Within r2SCAN+U+V (U and V by linear response), Cd2MnO4 (space group #55) (element: Mn) is found to have a r2SCAN+U+V band gap of 1.40 eV.